First-principles data

Task: estimate the r²SCAN on r²SCAN+rVV10 geometries result for a surface Ir atom (bonded to 9 Ir, and to F of the adsorbate; 1.2 Å below the adsorbate-free surface's top heavy atom) beside intact adsorbed ClF3 on Ir(111)-(2×2) with 0.25 ML of O in fcc sites (at a coverage of 0.98/nm²) (remark: partly dissociated, with a bond stretched by over 18%; at best metastable, as a reacted form is lower).
Answer: Bader charge of Ir (ground state) 0.22 e and Bader charge of Ir (with the core hole, counting its charge) 0.05 e